DFT results

[r2SCAN+rVV10] α-cristobalite SiO₂(101) slab bearing 4.9 single silanols (≡Si-OH) per square nanometer of surface, band of the rock of CH2 bonded to C and N (mixed with the rock of CH3 bonded to C; 2 modes per cell) at the reacting site after the step O-H* + SiMe3(NEt2) → O-SiMe2(NEt2)* + CH4, cell covering 1.6 square nanometres (remark: such values missed their lab check in r2SCAN+rVV10; the product may have lower forms): harmonic vibrational frequency of the band's lowest mode = 783 cm^-1, harmonic wave number of the uppermost mode in the band = 809 cm^-1